crystal; space group; case; method; remark; ionization potential [eV]
Ba2MnB2O6; C2/m; (100) surface, 12.5 Å film; r2SCAN; not the ground state; 2.57